Crystal	Symmetry	Functional	Enthalpy of formation [eV per atom]
W$_{2}$Mo$_{7}$Se$_{5}$S$_{61}$	P1	HSE06+D3	-0.30
SrYTe$_{2}$	R$\bar{3}$m	r2SCAN meta-GGA	-1.76
BiAs$_{3}$O$_{6}$	P$\bar{1}$	r2SCAN meta-GGA	-1.30
Mn$_{5}$Ge$_{4}$O$_{18}$	C2/m	r2SCAN meta-GGA	-1.88